Calculated properties

Calculations on Ti(N(CH3)2)2Cl2 adsorbed on Al-terminated γ-TiAl(110) precovered with 7.3 CH3 per nm² (periodic surface cell of 1.37 square nanometres) with RPBE//rev-vdW-DF2 (remark: a rough estimate, and no saddle; the path's top lies elsewhere) yield an energy to press the molecule through the layer, relative to the gas of 4.54 eV.
With r²SCAN+rVV10//rev-vdW-DF2, we obtain for Al(CH3)2Cl adsorbed on the Al-terminated (100) face of RuAl after preadsorption of 11.2 CO species per nm² (periodic surface cell of 1.07 square nanometres) (remark: a rough estimate, and no saddle) an energy to press the molecule through the layer, relative to the gas of 2.34 eV.
With optB88-vdW//rev-vdW-DF2, we obtain for N2O adsorbed on the Ir(111) surface with 3.1 preadsorbed acetylacetonate ligands per nm² (1.61 nm² cell, acac: acetylacetonate) (remark: the layer has a lower arrangement that the search missed; the search may have missed a lower arrangement of the layer; a rough estimate, and no saddle) an energy to press the molecule through the layer, relative to the gas of 0.27 eV.
Calculations on SiH4 on the Si-terminated (10-12) surface of NbSi2 precovered with 5.2 I/nm² (periodic surface cell of 1.53 square nanometres) with optB88-vdW//rev-vdW-DF2 (remark: a rough estimate, and no saddle) yield an energy to press the molecule through the layer, relative to the gas of 0.27 eV.
With RPBE//rev-vdW-DF2, we obtain for SiH2I2 adsorbed on the Cl-precovered (8.5 nm⁻²), Co/Si-terminated CoSi(100) surface (periodic surface cell of 1.17 square nanometres) (remark: a rough estimate, and no saddle) an energy to press the molecule through the layer, relative to the gas of 2.68 eV.